compound; space group; system; method; remark; calculated band gap [eV]
Pt10CuNi; P2/m; -; r2SCAN meta-GGA; -; 0.0
Co6LiZnGa4; No. 139; under biaxial strain of +1% in the (100) plane, other dimensions fixed; HSE06 hybrid DFT; -; 0.0
Hf4NbS8Te2; P3m1; -; r2SCAN+SOC; -; 0.0
In4AlN3As2; No. 8; [010] axis strained uniaxially by +1%; DFT-LDA; -; 0.0
BaSr2CaMg4Co4Sn8; No. 139; -; vdW-DF3-opt1; -; 0.0
Zr2Al3; No. 43; -; HSE06 hybrid DFT; -; 0.0
Co3PtN; P-4m2; -; DFT (PBEsol); not the ground state; 0.0
In7P3As3Sb; No. 44; +2.25% shear, axes [100] and [001]; GW (G0W0@r2SCAN); -; 0.4
Na2ThAs2; P-3m1; on the lattice of Na2ThP2; HSE06 hybrid DFT; -; 1.7
Ta3W3Mo2; No. 71; -; HISS; -; 0.0
Cs2LiNF6; No. 225; P = 9 GPa; GW (G0W0@PBEsol); -; 5.0
V3PdCu; I4mm; -3% biaxial strain in the (001) plane; r2SCAN meta-GGA; -; 0.0
CaCuAs; No. 194; -; r2SCAN meta-GGA; doubtful: the gap is so narrow that the bands may be crossed or inverted; 0.1
C4H9Cl2F3O3PSSb; No. 14; -; HSE06+D3(BJ); doubtful: the cell isn't fully relaxed; 5.2
Zr2Sn; No. 129; at the lattice parameters of Zr2Ge; HSE06 hybrid DFT; -; 0.0
C2H3P; Cmc21; at 4.5 GPa; HSE06+D3; -; 3.4